Computed values

[DFT (r2SCAN)] Zn3Se2S(33-1) surface (Cc): E_surf = 0.46 J m⁻²